Computed values

crystal	symmetry	system	theory	remark	result
rutile TiO₂	-	vacancy–F defect pair (V_O–F_O), charge state +3	DFT-r2SCAN	such values missed their lab check, which had only other elements	initial-state Ti 2p core-level binding energy shift relative to the pristine crystal for an atom 1.7 Å from the defect center -0.33 eV; initial-state Ti 2p core-level binding energy shift relative to the pristine crystal for an atom 2.6 Å from the defect center -0.09 eV; initial-state Ti 2p core-level binding energy shift relative to the pristine crystal for an atom 2.7 Å from the defect center -0.30 eV; initial-state Ti 2p core-level binding energy shift relative to the pristine crystal for an atom 3.1 Å from the defect center -0.45 eV; initial-state Ti 2p core-level binding energy shift relative to the pristine crystal for an atom 3.4 Å from the defect center -0.08 eV
tetragonal SrTiO3	I4/mcm	La on Sr's site next to a vacancy of O, charge +3, on the O site with 2 Ti at 1.96 Å and 4 Sr at 2.67 to 2.85 Å	DFT-r2SCAN	such values missed their lab check, which had only other elements	initial-state EB(defective) − EB(pristine) for Ti 2p, averaged over 2 atoms 2.5 Å from the defect center -0.37 eV; initial-state Sr 3d core-level binding energy shift relative to the pristine crystal for an atom 3.1 Å from the defect center -0.30 eV; initial-state Sr 3d core-level binding energy shift relative to the pristine crystal for an atom 3.2 Å from the defect center -0.26 eV; initial-state Sr 3d core-level binding energy shift relative to the pristine crystal for an atom 5.0 Å from the defect center 0.05 eV